DFT (r2SCAN) predicts that Cu₇Si₂ in P3̄m1 (at p = 6 GPa) has a lattice constant a of 3.992 Å, a lattice constant c of 7.354 Å, a density of 8.196 g/cm³, a mean distance to the nearest neighbour of 2.410 Å, a shortest distance from Cu to its first shell of neighbours of 2.382 Å and a longest distance from Cu to its first shell of neighbours of 2.852 Å.